Computed values

freestanding HfO2 membrane with (-111) faces and 5 cation layers, derived from the monoclinic P21/c polymorph, 1 × (O → 2 F) per face per cell, cell area 44 Å²
functional: r²SCAN+rVV10
remark: not checked against measurements
tensile surface stress along the 6.69 Å in-plane lattice vector (compression negative): 3.08 N/m
surface stress perpendicular to the 6.69 Å cell edge (tensile positive): 3.47 N/m
abs. shear surface stress (along the 6.69 Å cell axis): 0.42 N/m